When an In atom (bonded to 6 O; 3.18 Å from the defect) at interstitial H (charge -1; as H on metal; nearest metals Zn at 1.6 Å, Zn at 1.7 Å, In at 3.2 Å, In at 3.4 Å and Zn at 3.4 Å) in reduced-density amorphous InGaZnO<sub>4</sub> (ρ = 5.53 g cm⁻³) is calculated with r2SCAN meta-GGA (remark: not checked against measurements; a learned potential made the glass; usually not the lowest form at this charge; without the cell's charged background, about 0.2 eV higher per unit of positive charge; with the core hole its sign may differ), the initial-state In 1s core-level shift (CLS) from the mean In binding energy in the defect-free film is 0.20 eV and the In 1s binding energy shift without final-state effects, relative to the same atom in the absence of the defect is 0.29 eV.